Computed values

Q: What does r²SCAN+rVV10 give for H2 adsorbed on a full inhibitor layer of benzaldehyde (bound by benzaldehyde → C7H5O* + ½ H2; 2.0 per nm²) on bare Mo(110) slab (1.54 nm² cell)?
A: The closest approach of the molecule's H to any surface Mo atom is 1.86 Å, the greatest lengthening of any hydrogen–hydrogen bond in the molecule upon adsorption is 20 % and the net Bader charge of the adsorbed molecule is -0.18 e.